α-quartz silica, O-site F, net spin 1 μB at charge 0 and 0 μB at charge -1, in a metastable form at charge 0
functional: HSE06
remark: one charge is never the lowest (negative U); it has rearranged away from the named sites; one vibration describes it poorly; such values missed their lab check
Huang–Rhys factor in charge state 0, starting from the geometry of charge state -1: 110
1D effective phonon energy ħΩ, charge 0, 0/-1 CCD: 23 meV
Huang–Rhys factor in charge state -1, starting from the geometry of charge state 0: 81
1D effective phonon energy ħΩ, charge -1, 0/-1 CCD: 35 meV
full width at half maximum of the emission band at 0 K for hole capture at charge -1: 0.64 eV

monoclinic hafnium oxide, Hf-site Re, net spin 2 μB at charge -1 and 3 μB at charge -2
functional: HISS
remark: a lower electronic state was found; one charge is never the lowest (negative U); the spin is unsure; one vibration describes it poorly; such values missed their lab check
Huang–Rhys factor in charge state -1, starting from the geometry of charge state -2: 100
1D effective phonon energy ħΩ, charge -1, -1/-2 CCD: 23 meV
1D effective phonon energy ħΩ, charge -2, -1/-2 CCD: 18 meV

beta-silicon nitride, complex of Si-site C and H in an interstitial position, net spin 0 μB at charge -1 and 1 μB at charge -2
functional: HISS
remark: it has rearranged away from the named sites; one charge is never the lowest (negative U); one vibration describes it poorly; such values missed their lab check
Huang–Rhys factor in charge state -1, starting from the geometry of charge state -2: 22
1D effective phonon energy ħΩ, charge -1, -1/-2 CCD: 94 meV
1D effective phonon energy ħΩ, charge -2, -1/-2 CCD: 49 meV
full width at half maximum of the emission band at 0 K for hole capture at charge -2: 0.53 eV